DFT results

r²SCAN predicts that the monoclinic In1 Nb5 (31-1) surface [#12] has a work function of 3.63 eV. DD-RSH-CAM with spin-orbit coupling predicts that MgZn4S5 [P3m1] has a computed excess of the least direct gap over the band gap by DD-RSH-CAM of 0.00 eV. r2SCAN+rVV10 predicts that the monoclinic Al1 K1 Te2 (001) surface [#15] has a surface energy of 0.25 J/m2. r²SCAN gives monoclinic Pd1 Sr2 Tl3 [#8] a net moment of 0.00 μB/atom. a search for hops corrected in HSE06 (with a learned potential, which alone relaxed some or all structures) gives alumotantite (AlTaO<sub>4</sub>) (remark: here with no correction for the supercell's size) a migration barrier for O by vacancies in all three directions, by HSE06 of 1.97 eV. r²SCAN predicts that the monoclinic Ca2 Cr1 O6 W1 (11-3) surface [#14] has a surface energy of 1.26 J/m2. r²SCAN predicts that trigonal Ni4 O9 Ta2 [#165] has a shear modulus of 75 GPa and a Young's modulus of 200 GPa. r²SCAN predicts that α-YAl<sub>3</sub> has a shear modulus of 45 GPa and a Young's modulus of 113 GPa. r²SCAN predicts that rhombohedral Co11 Ti2 [#166] has a density of 8.15 g/cm³, an energy above competing phases of 88 meV/atom, a cohesive energy of 4.76 eV/atom and a states at Fermi level of 0.95 per eV per atom. r²SCAN predicts that Ne<sub>i</sub> in thortveitite-type Sc<sub>2</sub>Ge<sub>2</sub>O<sub>7</sub> has a binding energy of one added Ne atom of -1.18 eV, a volume that one added Ne atom takes up of 3.8 Å³ and a change of the cell's net moment with one Ne atom added of 0.00 μB. the study of adsorption in HSE06+D4 (starting from r2SCAN's structures) predicts that the cubic Hf1 Ru2 Zr1 (110) surface [#225] has an adsorption energy of H by HSE06+D4 of -1.35 eV. r²SCAN gives tetragonal Ca47 Cr1 O16 Sn16 [#139] a bulk modulus of 61 GPa. r²SCAN gives orthorhombic Ni1 Sc1 Zr2 [#63] an elongation of the equilibrium shape of 1.08, a flatness of the equilibrium shape of 1.09, a share of the equilibrium shape on its main form of face of 25.6 %, a mean surface energy of the equilibrium shape of 1.64 J/m², a formation energy of a 5 nm particle of 0.042 eV per atom and a sphericity of the equilibrium shape of 0.95. r²SCAN gives hexagonal Cu1 Ga1 Mn1 [#194] an energy of formation of -0.19 eV/atom. r²SCAN gives cubic Bi1 Pt1 S1 [#198] a computed band gap of 0.00 eV. r2SCAN+rVV10 gives monoclinic I3 Ru1 Th3 [#11] a density of 8.13 g/cm³ and a cohesive energy of 5.27 eV/atom. r²SCAN gives monoclinic Al1 O8 Rb1 Ti3 [#8] an energy of formation of -3.19 eV/atom. HSE gives Cu2HgGeTe3S [Cm] a computed band gap of 0.38 eV. r2SCAN+rVV10 predicts that neutral V<sub>Se</sub> in tetragonal As2 In3 Na1 Se2 [#115] (Se-rich) has a defect formation energy of 2.74 eV. a fit to the RPA's screening (on r2SCAN's bands) predicts that rhombohedral Ge1 O3 Pb1 [#148] has an inverse range of the screening of 1.24 Å⁻¹. derived from HSE06, and from the study of doping limits (r2SCAN+rVV10, against HSE06's band edges) predicts that tetragonal Cu1 Ge1 In1 Te4 [#82] has a span between the two doping limits of 0.37 eV. HSE06+D3 predicts that orthorhombic Cl1 S1 V1 [#59] has a largest atomic moment of 1.75 μB and a magnetisation of 0.40 T. HSE06+D3 gives Cu2HgSnTe2S2 [C2] an energy of formation of -0.28 eV/atom. r²SCAN gives the monoclinic Au1 B1 Pd4 (22-1) surface [#15] a surface energy of 1.43 J/m2. r²SCAN gives SrAuCd [Pnma] a shear modulus of 19 GPa and a Young's modulus of 51 GPa. r²SCAN predicts that cubic Co4 Fe3 Ga1 [#229] has a shear modulus of 114 GPa and a Young's modulus of 288 GPa. r²SCAN gives monoclinic Ga1 La1 Se2 [#6] a net moment of 0.00 μB/atom. r²SCAN predicts that hexagonal Al1 C8 Si3 Ti12 [#194] has a density of 4.45 g/cm³, an energy above competing phases of 1 meV/atom, a cohesive energy of 6.53 eV/atom and a states at Fermi level of 0.33 per eV per atom. r²SCAN gives orthorhombic In1 N1 Sc2 [#63] (remark: the magnetic order is undecided) a largest atomic moment of 0.11 μB, a magnetisation of 0.09 T and a size of the spin polarisation at Fermi level of 10 %. r²SCAN predicts that Hf14ZrNbO32 [P1] (remark: the magnetic order is undecided) has a net moment of 0.02 μB/atom. r²SCAN predicts that tetragonal B1 N1 Ni1 Sc1 [#129] has an elongation of the equilibrium shape of 1, a flatness of the equilibrium shape of 1.1, a mean surface energy of the equilibrium shape of 1.68 J/m², a formation energy of a 5 nm particle of -1.079 eV per atom and a sphericity of the equilibrium shape of 0.89. the RPA on formation and cohesion (on r2SCAN's orbitals) gives NaMg4P3 [R-3m] a formation energy by the RPA of -0.81 eV per atom and a cohesive energy by the RPA of 2.87 eV per atom.